Calculated properties

the study of adsorption in BEEF-vdW (on RPBE's structures) gives the (01-18) facet of YAg2SnTe4 (R-3m, rhombohedral) (slab: large) a standard deviation of the hydrogen adsorption energy over the BEEF-vdW ensemble of 0.11 eV, a σ(E_ads) of CO from the BEEF-vdW ensemble of 0.15 eV and a BEEF-vdW ensemble uncertainty in the adsorption energy difference between H and CO of 0.16 eV.